formula  case  functional  remark  density of states within about 0.2 eV of the Fermi energy [states/eV per atom]
Ni$_{3}$GeTe$_{2}$  two-dimensional structure, 2L, θ = 180°, Te atop Te  MS-B86bl  -  0.513
Ni3GaTe2  sheet, two layers, turned 180°, Te over Ni  rMS-RPBEl  -  0.578
Ta$_{2}$CSeTe  two-dimensional structure, parallel bilayer, Te-on-Ta stacking  r2SCAN+rVV10  -  0.176
InSb$_{2}$Te$_{4}$  two-dimensional structure, 2L, θ = 180°, Te atop Te  DFT-LDA  doubtful  0.518